Simulation summary

Calculations on BaSnZr$_2$O$_6$ in No. 38 with PBE yield an electron band mass of 0.71 m_0.

Calculations on LaBiAl$_2$O$_6$ in No. 155 with r2SCAN yield an electron band mass of 0.34 m_0.

With PBEsol, we obtain for Ba2ZrTiO6 in P4/mmm (+3% uniaxial strain along [001], other dimensions held) (remark: doubtful) an electron band mass of 0.67 m_0.

Calculations on a 2D form of GeF$_4$ with LDA yield an electron band mass of 0.75 m_0.

With rSCAN, we obtain for HfSiC$_2$ in No. 156 an electron band mass of 0.71 m_0.

With WC, we obtain for ScCu$_2$GaO$_4$ in No. 164 an electron band mass of 0.47 m_0.

Calculations on CaSnZr2O6 in Pmm2 with PBE yield an electron band mass of 0.65 m_0.

With GFN1-xTB (tight binding), we obtain for GeSi$_2$ in No. 8 (under uniaxial strain of +1.6% in the [010] direction, other dimensions fixed) (remark: doubtful) an electron band mass of 0.35 m_0.

Calculations on Al$_5$P$_3$As$_2$ in No. 160 with vdW-DF-C09 yield an electron band mass of 0.33 m_0.

Calculations on CdZnPt$_2$F$_{12}$ in No. 2 ((001) biaxial strain, ε$_∥$ = -4.5%, ε$_⊥$ = 0) with PBE (remark: doubtful) yield an electron band mass of 3.15 m_0.

Calculations on Mg$_6$ZnO$_7$ in No. 166 (+1.2% (0001) biaxial strain) with PBE yield an electron band mass of 0.40 m_0.

Calculations on InScGaAlO$_6$ in No. 146 (under uniaxial strain of +1.5% in the [0001] direction, other dimensions fixed) with PBEsol yield an electron band mass of 0.33 m_0.

Calculations on CaHgF$_4$ in No. 65 with PBE+D3(BJ) yield an electron band mass of 0.60 m_0.

Calculations on SnGeO4 in P2/c with PBE yield an electron band mass of 0.17 m_0.

With LDA, we obtain for a 2D form of HfZrSn$_2$S$_8$ an electron band mass of 0.70 m_0.

Calculations on Ba4GeSeTe4 in R3m with PBEsol yield an electron band mass of 0.35 m_0.

With LDA, we obtain for high-temperature Ru$_2$Ge$_3$ an electron band mass of 2.05 m_0.

With LDA, we obtain for B$_3$Sb$_2$As in No. 44 ((001) biaxial strain, ε$_∥$ = +1.5%, ε$_⊥$ = 0) an electron band mass of 0.29 m_0.

With revPBE, we obtain for GaB$_2$As$_3$ in No. 44 (-0.5% (001) biaxial strain) an electron band mass of 0.34 m_0.

With r2SCAN, we obtain for PbCdS$_2$ in No. 156 an electron band mass of 0.42 m_0.

Calculations on LuYbAl$_2$O$_6$ in No. 164 with PBEsol yield an electron band mass of 0.37 m_0.

Calculations on CdHfSi$_2$O$_7$ in No. 5 (-2.4% (100) biaxial strain) with PBEsol yield an electron band mass of 0.47 m_0.

Calculations on ScInN$_2$ in No. 12 (-2.25% (001) biaxial strain) with RPBE yield an electron band mass of 0.42 m_0.

With LDA, we obtain for Li$_2$TaNbSe$_6$ in No. 146 an electron band mass of 0.33 m_0.